Computed values

When a neutral F atom interacting with a neutral Ge atom in vacuum (lowest electronic state obtained, classical binary collision, repulsive part of the potential only, energy in the centre-of-mass frame) is calculated with scalar-relativistic LDA (remark: not checked against measurements), the transport cross-section σ_tr at E = 100 eV is 2.49 Å², the transport cross-section σ_tr at E = 300 eV is 1.50 Å², the transport cross-section σ_tr at E = 1000 eV is 0.707 Å² and the transport cross-section σ_tr at E = 3000 eV is 0.321 Å². We ran scalar-relativistic MP2 on a neutral Ne atom interacting with a neutral Cs atom in vacuum (lowest electronic state obtained, classical binary collision, repulsive part of the potential only, energy in the centre-of-mass frame) (remark: not checked against measurements; the basis may hold a barely bound electron too tightly) and found that its transport cross-section σ_tr at E = 3000 eV is 0.498 Å². We ran scalar-relativistic r²SCAN on a neutral Pd atom interacting with a neutral Bi atom in vacuum (lowest electronic state obtained, classical binary collision, repulsive part of the potential only, energy in the centre-of-mass frame) (remark: not checked against measurements) and found that its transport cross-section σ_tr at E = 100 eV is 5.76 Å², its transport cross-section σ_tr at E = 300 eV is 3.83 Å², its transport cross-section σ_tr at E = 1000 eV is 2.20 Å² and its transport cross-section σ_tr at E = 3000 eV is 1.24 Å². When a neutral Ba atom interacting with a neutral Os atom in vacuum (lowest electronic state obtained, classical binary collision, repulsive part of the potential only, energy in the centre-of-mass frame) is calculated with scalar-relativistic MP2 (remark: not checked against measurements; less sure, as one determinant describes the pair poorly; far from CCSD(T), as second order isn't enough), the transport cross-section σ_tr at E = 300 eV is 3.78 Å², the transport cross-section σ_tr at E = 1000 eV is 2.23 Å² and the transport cross-section σ_tr at E = 3000 eV is 1.26 Å². When a neutral Nb atom interacting with a neutral Tl atom in vacuum (lowest electronic state obtained, classical binary collision, repulsive part of the potential only, energy in the centre-of-mass frame) is calculated with scalar-relativistic CCSD(T) (remark: not checked against measurements), the transport cross-section σ_tr at E = 100 eV is 5.65 Å². When an isolated pair of neutral Sr and Zr atoms (lowest electronic state found, classical scattering by the repulsive part of the potential, by centre-of-mass energy) is calculated with scalar-relativistic PBE0 (remark: not checked against measurements), the transport cross-section σ_tr at E = 100 eV is 5.01 Å², the transport cross-section σ_tr at E = 300 eV is 3.12 Å², the transport cross-section σ_tr at E = 1000 eV is 1.64 Å² and the transport cross-section σ_tr at E = 3000 eV is 0.848 Å². We ran scalar-relativistic LDA on a neutral As atom interacting with a neutral Y atom in vacuum (lowest electronic state obtained, classical binary collision, repulsive part of the potential only, energy in the centre-of-mass frame) (remark: not checked against measurements) and found that its transport cross-section σ_tr at E = 100 eV is 4.50 Å², its transport cross-section σ_tr at E = 300 eV is 2.75 Å², its transport cross-section σ_tr at E = 1000 eV is 1.46 Å² and its transport cross-section σ_tr at E = 3000 eV is 0.778 Å². When an isolated pair of neutral Hf and Pt atoms (lowest electronic state found, classical scattering by the repulsive part of the potential, by centre-of-mass energy) is calculated with scalar-relativistic Hartree-Fock (remark: not checked against measurements), the transport cross-section σ_tr at E = 100 eV is 5.22 Å², the transport cross-section σ_tr at E = 300 eV is 3.54 Å², the transport cross-section σ_tr at E = 1000 eV is 2.15 Å² and the transport cross-section σ_tr at E = 3000 eV is 1.28 Å².